Computed values

With ωB97M-V//ωB97X-D3(BJ), we obtain for gaseous PtHMe3 (name: hydridotrimethylplatinum) a Pt 5d weight in the excess-electron MO of the relaxed anion of 41 %, a C 2p weight in the excess-electron MO of the relaxed anion of 26 %, a H 1s weight in the excess-electron MO of the relaxed anion of 24 %, a proportion of the added electron's orbital lying outside the occupied shells of the free atoms at the optimized anion geometry of 5 % and a r_rms (added-electron orbital, anion at its optimized geometry) of 1.8 angstrom.